First-principles data

- trigonal Sn₂SSe₃ [P3̄m1, trigonal], under biaxial strain of -0.5% in the (0001) plane: HSE06@PBE theoretical E_g (direct) 1.633 eV
- orthorhombic RbKTe₃ [Cmc2₁, orthorhombic]: LDA electron band mass 0.52 mₑ
- scandium aluminate perovskite [Pnma, orthorhombic], under biaxial strain of -1.2% in the (001) plane: GGA-PBE frequency of the lowest Γ-point optical mode (negative values denote imaginary frequencies) 142.5 cm^-1, relative permittivity ε_r (electronic contribution, averaged over directions) 4.442, polarization-averaged long-wavelength refractive index 2.108
- HgZnSeTe [Pmm2]: GGA-PBEsol frequency of the lowest Γ-point optical mode (negative values denote imaginary frequencies) 28.05 cm^-1